Calculated properties

BiSbSe3 (Cm) by r2SCAN+D3(BJ) (remark: doubtful: it includes the strain energy of another functional's geometry) → formation energy -0.31 eV per atom
Nb2CP MAX phase by MACE-MPA-0 (machine-learned potential) → formation energy -0.80 eV per atom
Mo3ReS8 (P-6m2) by optB88-vdW → formation energy -1.06 eV per atom
CuSnS2 (P4mm) by LDA → formation energy -0.25 eV per atom